First-principles data

According to r2SCAN meta-GGA, Ba₃HfZr₂O₉ [Cmmm] (in the Ba₃HfTi₂O₉ lattice) has a mean NN distance of 2.190 Å and a mean bond length between the Zr site and its 6 nearest neighbours of 2.033 Å.